First-principles data

With r2SCAN ΔSCF on r2SCAN+rVV10 geometries, we obtain for a surface Ta atom (bonded to H and 10 Ta, and to Br of the adsorbate; 0.1 Å above the adsorbate-free surface's top heavy atom) beside reacted HBr (split into Br (on Ta) and H (on Ta)) on adsorbate-free Ta(110) (coverage 0.81 per nm²) (remark: other products may be lower) a binding energy of the Ta 4f7/2 photoemission line (zero at the Fermi level, calibrated using one measured line) of 22.19 eV, a Ta 4f7/2 binding energy shift relative to the substrate peak of 0.63 eV, a Ta 4f7/2 XPS shift due to initial-state effects, measured from the substrate's own peak of 0.74 eV and a final-state (screening) contribution to the Ta 4f7/2 binding energy shift from the substrate line of -0.11 eV.

With PBEsol ΔSCF on r2SCAN+rVV10 geometries, we obtain for a surface Ta atom (bonded to 5 N, and to O of the adsorbate; 0.4 Å below the adsorbate-free surface's top heavy atom) beside reacted SiMe3(OMe) (split into C3H9Si (on N) and CH3O (on Ta)) on adsorbate-free cubic-phase TaN(100) with structural distortion (coverage 0.65 per nm²) (remark: its lab check passed, but had no case like this; the thin slab distorts; the surface is metastable, as it has a lower form; the slab is probably too thin, so it may be 0.4 eV off; its calibration, in a metal, may not carry over; other products may be lower) a binding energy of the Ta 4f7/2 photoemission line (zero at the Fermi level, calibrated using one measured line) of 24.00 eV.